RuNi2Al2Ge (I4/mmm) by SOGGA (remark: doubtful: the cell and its end members may not have kept one structure) -> formation energy referenced to the P4/mmm phases of RuNi$_{2}$Al$_{3}$ and RuNi$_{2}$Ge$_{3}$ -17.99 meV/atom